{"compound": "InSnO4", "space_group": "I-4m2, No. 119", "system": "-1.2% biaxial strain in the (110) plane", "method": "r2SCAN+rVV10", "density of states within about 0.2 eV of the Fermi level [states/eV per atom]": 1.074}
{"compound": "Ag3Sb2", "space_group": "Ibam, No. 72", "method": "HSEsol", "density of states within about 0.2 eV of the Fermi level [states/eV per atom]": 0.365}
{"compound": "Sn4InPd", "space_group": "P4/mmm, No. 123", "method": "r2SCAN+SOC", "density of states within about 0.2 eV of the Fermi level [states/eV per atom]": 0.394}
{"compound": "IrRbPO6", "space_group": "P312, No. 149", "method": "r2SCAN", "density of states within about 0.2 eV of the Fermi level [states/eV per atom]": 0.288, "spin polarisation near the Fermi level [%]": 58.18, "largest spin moment on one atom [μB]": 1.351}
{"compound": "LiNi4Hf", "space_group": "F-43m, No. 216", "method": "AM05", "density of states within about 0.2 eV of the Fermi level [states/eV per atom]": 0.858}
{"compound": "Pd4Co3Fe3", "space_group": "P3m1, No. 156", "method": "PBEsol", "density of states within about 0.2 eV of the Fermi level [states/eV per atom]": 1.045, "spin polarisation near the Fermi level [%]": -52.95, "largest spin moment on one atom [μB]": 2.800}
{"compound": "Y2CoReCSi2", "space_group": "Cm", "method": "r2SCAN", "density of states within about 0.2 eV of the Fermi level [states/eV per atom]": 0.384}
{"compound": "B2 TiNi", "system": "at 16 GPa", "method": "TPSS", "density of states within about 0.2 eV of the Fermi level [states/eV per atom]": 1.292, "mean Fermi velocity [10⁵ m/s]": 3.677}
{"compound": "VPSe", "space_group": "Immm, No. 71", "system": "+2.25% biaxial strain in the (001) plane", "method": "r2SCAN", "density of states within about 0.2 eV of the Fermi level [states/eV per atom]": 0.333, "spin polarisation near the Fermi level [%]": 57.99, "largest spin moment on one atom [μB]": 0.988, "energy relative to the unstrained cell [meV/atom]": 10.25, "mean in-plane stress, positive in tension [GPa]": 4.745}
{"compound": "Zr2TaNbGe2", "space_group": "Immm", "system": "+2.4% biaxial strain in the (001) plane", "method": "LDA", "remark": "doubtful: the average over energy may be far from the value at the Fermi level itself, and can even change the other way", "density of states within about 0.2 eV of the Fermi level [states/eV per atom]": 0.528}
{"compound": "Au5Nb", "space_group": "Cmmm, No. 65", "method": "MS0", "density of states within about 0.2 eV of the Fermi level [states/eV per atom]": 0.761}
{"compound": "Au3Ge", "space_group": "Pmmn, No. 59", "method": "HSE06", "density of states within about 0.2 eV of the Fermi level [states/eV per atom]": 0.203}
{"compound": "CoFe2Ni3", "space_group": "Amm2, No. 38", "method": "PBEsol", "density of states within about 0.2 eV of the Fermi level [states/eV per atom]": 0.926, "spin polarisation near the Fermi level [%]": -57.64, "largest spin moment on one atom [μB]": 2.478}
{"compound": "Ca2TlGaN2", "space_group": "P4mm", "method": "r2SCAN", "remark": "doubtful: the k-mesh, or the interpolation on it, may be too coarse", "density of states within about 0.2 eV of the Fermi level [states/eV per atom]": 0.126}
{"compound": "Cu2GeSTe2", "space_group": "Imm2", "system": "+1.5% shear strain between [100] and [010]", "method": "PBEsol", "density of states within about 0.2 eV of the Fermi level [states/eV per atom]": 0.262, "energy relative to the unstrained cell [meV/atom]": 0.298, "shear stress [GPa]": 0.273}
{"compound": "Ga2Fe2Te5", "space_group": "P-3m1, No. 164", "method": "BEEF-vdW", "remark": "not the ground state; doubtful: the cell isn't fully relaxed", "density of states within about 0.2 eV of the Fermi level [states/eV per atom]": 1.087, "spin polarisation near the Fermi level [%]": -59.88, "largest spin moment on one atom [μB]": 2.677}
{"compound": "Cu2ZnO3", "space_group": "Cmmm, No. 65", "method": "r2SCAN", "density of states within about 0.2 eV of the Fermi level [states/eV per atom]": 0.351}
{"compound": "Ga2Pd2PtLa", "space_group": "Cmmm, No. 65", "method": "HSE06", "density of states within about 0.2 eV of the Fermi level [states/eV per atom]": 0.381}
{"compound": "Lu2Cr2C3", "space_group": "C2/m", "system": "+0.8% biaxial strain in the (100) plane", "method": "PBEsol", "remark": "doubtful: the average over energy may be far from the value at the Fermi level itself, and can even change the other way", "density of states within about 0.2 eV of the Fermi level [states/eV per atom]": 0.594}
{"compound": "PrLiS2", "space_group": "R-3m, No. 166", "method": "PBEsol+SOC", "remark": "doubtful: the cells may be in different spin or electronic states, so their differences needn't come from the stated change", "density of states within about 0.2 eV of the Fermi level [states/eV per atom]": 1.640}
{"compound": "ZrRhGa", "space_group": "P-6m2", "method": "r2SCAN+SOC", "density of states within about 0.2 eV of the Fermi level [states/eV per atom]": 0.629, "mean Fermi velocity [10⁵ m/s]": 4.758, "energy relative to the P-62m structure [meV/atom]": 103.2}
{"compound": "MoSiO2", "space_group": "P3m1, No. 156", "system": "at 2 GPa", "method": "r2SCAN", "density of states within about 0.2 eV of the Fermi level [states/eV per atom]": 0.294, "mean Fermi velocity [10⁵ m/s]": 5.978}
{"compound": "Zr4N5", "space_group": "I4/m, No. 87", "system": "+1.6% biaxial strain in the (001) plane, other dimensions held", "method": "MS0", "density of states within about 0.2 eV of the Fermi level [states/eV per atom]": 0.208}
{"compound": "CuAg9", "space_group": "P4/m, No. 83", "system": "+1.5% biaxial strain in the (100) plane", "method": "r2SCAN", "density of states within about 0.2 eV of the Fermi level [states/eV per atom]": 0.262, "energy relative to the unstrained cell [meV/atom]": 2.029, "mean in-plane stress, positive in tension [GPa]": 1.140}
{"compound": "VNbWRu3", "space_group": "P4mm", "method": "MN15-L", "density of states within about 0.2 eV of the Fermi level [states/eV per atom]": 0.864}
{"compound": "Ga2Pd4Mg3", "space_group": "P-3m1, No. 164", "system": "-1.2% biaxial strain in the (0001) plane", "method": "optB86b-vdW", "density of states within about 0.2 eV of the Fermi level [states/eV per atom]": 0.367}
{"compound": "WSi", "space_group": "P213, No. 198", "method": "AM05", "density of states within about 0.2 eV of the Fermi level [states/eV per atom]": 0.570}
{"compound": "InRhFeHf", "space_group": "F-43m, No. 216", "method": "r2SCAN-L", "density of states within about 0.2 eV of the Fermi level [states/eV per atom]": 0.243, "mean Fermi velocity [10⁵ m/s]": 2.437}
{"compound": "L12 SnNi3", "method": "r2SCAN+SOC", "density of states within about 0.2 eV of the Fermi level [states/eV per atom]": 0.680}
{"compound": "In2B2NAs3", "space_group": "Amm2, No. 38", "system": "at 6 GPa", "method": "HSE06", "remark": "doubtful", "density of states within about 0.2 eV of the Fermi level [states/eV per atom]": 0.254}
{"compound": "CsCl-type CdAg", "method": "WC", "density of states within about 0.2 eV of the Fermi level [states/eV per atom]": 0.254, "mean Fermi velocity [10⁵ m/s]": 15.10}
{"compound": "Am4AsP3", "space_group": "Pm-3m", "method": "PBEsol", "remark": "doubtful", "density of states within about 0.2 eV of the Fermi level [states/eV per atom]": 1.592}